Simulation summary

1. Bi₂GeTe₄ in R3̄m: r²SCAN + spin-orbit coupling (remark: The undoped crystal's own electrons and holes change the coefficient by 10 μV/K or more up to 10¹⁹ per cm³ at 300 K, up to 10²⁰ at 600 K and up to 10²⁰ at 900 K, and the second set's often at heavier doping and lower temperature too. Those values hang on the gap, and on giving electrons and holes the same relaxation time. r2SCAN usually makes a gap too narrow. HSE06 gives these bands a gap of 0.07 eV) intrinsic electrical conductivity divided by the relaxation time at 300 K 0.46 ×10¹⁸ per Ω m s, intrinsic electrical conductivity divided by the relaxation time at 600 K 2.3 ×10¹⁸ per Ω m s, intrinsic electrical conductivity divided by the relaxation time at 900 K 5.4 ×10¹⁸ per Ω m s
2. Ge₂Sb₂Se₅ in P3̄m1: r²SCAN + spin-orbit coupling (remark: The undoped crystal's own electrons and holes change the coefficient by 10 μV/K or more up to 10¹⁸ per cm³ at 600 K and up to 10¹⁹ at 900 K, and the second set's often at heavier doping and lower temperature too. Those values hang on the gap, and on giving electrons and holes the same relaxation time. r2SCAN usually makes a gap too narrow. HSE06 gives these bands a gap of 0.38 eV) intrinsic electrical conductivity divided by the relaxation time at 300 K 0.0040 ×10¹⁸ per Ω m s, intrinsic electrical conductivity divided by the relaxation time at 600 K 0.19 ×10¹⁸ per Ω m s, intrinsic electrical conductivity divided by the relaxation time at 900 K 1.0 ×10¹⁸ per Ω m s
3. Ca₃AsBr₃ in Pm3̄m: r²SCAN + spin-orbit coupling intrinsic electrical conductivity divided by the relaxation time at 900 K 6.3e-05 ×10¹⁸ per Ω m s
4. α-titanium nitride iodide: HSE06 + spin-orbit coupling intrinsic electrical conductivity divided by the relaxation time at 300 K 0.00023 ×10¹⁸ per Ω m s, intrinsic electrical conductivity divided by the relaxation time at 600 K 0.053 ×10¹⁸ per Ω m s, intrinsic electrical conductivity divided by the relaxation time at 900 K 0.42 ×10¹⁸ per Ω m s
5. Ag3SbS3 in P21/c: r²SCAN + spin-orbit coupling intrinsic electrical conductivity divided by the relaxation time at 900 K 0.00031 ×10¹⁸ per Ω m s
6. SrGe₃S₄ in Pm: HSE06 + spin-orbit coupling intrinsic electrical conductivity divided by the relaxation time at 600 K 6.2e-05 ×10¹⁸ per Ω m s, intrinsic electrical conductivity divided by the relaxation time at 900 K 0.0049 ×10¹⁸ per Ω m s
7. LiSbS₂ in C2/c: r²SCAN + spin-orbit coupling (remark: The undoped crystal's own electrons and holes change the coefficient by 10 μV/K or more up to 10¹⁸ per cm³ at 600 K and up to 10¹⁹ at 900 K, and the second set's often at heavier doping and lower temperature too. Those values hang on the gap, and on giving electrons and holes the same relaxation time. r2SCAN usually makes a gap too narrow. HSE06 gives these bands a gap of 0.92 eV) smallest eigenvalue of the σ/τ tensor at zero doping and 300 K 7.5e-06 ×10¹⁸ per Ω m s, smallest eigenvalue of the σ/τ tensor at zero doping and 600 K 0.0057 ×10¹⁸ per Ω m s, smallest eigenvalue of the σ/τ tensor at zero doping and 900 K 0.065 ×10¹⁸ per Ω m s
8. Pt₃In₂ in P6₃/mmc: r²SCAN + spin-orbit coupling (remark: The undoped crystal's own electrons and holes change the coefficient by 10 μV/K or more up to 10²¹ per cm³ at 300 K, up to 10²¹ at 600 K and up to 10²¹ at 900 K, and the second set's often at heavier doping and lower temperature too. Those values, of which some even have their sign reversed, hang on the overlap, and on giving electrons and holes the same relaxation time) intrinsic electrical conductivity divided by the relaxation time at 300 K 110 ×10¹⁸ per Ω m s, intrinsic electrical conductivity divided by the relaxation time at 600 K 110 ×10¹⁸ per Ω m s, intrinsic electrical conductivity divided by the relaxation time at 900 K 120 ×10¹⁸ per Ω m s